DFT results

monoclinic ZrO2 (P21/c), interstitial O, charge +2, atom: Zr with 8 O at 2.05 to 2.29 Å, 2.3 Å from the defect by r2SCAN -> QTAIM atomic charge of Zr in the ground state 2.63 e, defect-induced change in the Bader charge on zirconium -0.03 e